DFT results

MgSb2Br2 (R-3m) by r2SCAN+rVV10 => magnetic moment per atom 0.00 μB per atom
Cs2Al2S3I2 (P-43m) by DFT-PBE => magnetic moment per atom 0.00 μB per atom
SrAgSeF (P4/nmm) by r2SCAN+rVV10 => magnetic moment per atom 0.00 μB per atom
NaBi3O4I2 (Cmcm) by DFT-PBE => magnetic moment per atom 0.00 μB per atom
AgSbO3 (P-31c) by r2SCAN+rVV10 => magnetic moment per atom 0.00 μB per atom
TaNiPt (P3_112) by DFT-r2SCAN => magnetic moment per atom 0.00 μB per atom
PbB2O4 (C222) by DFT-PBE => magnetic moment per atom 0.00 μB per atom
MgCd2S3 (Imm2) by r2SCAN+rVV10 => magnetic moment per atom 0.00 μB per atom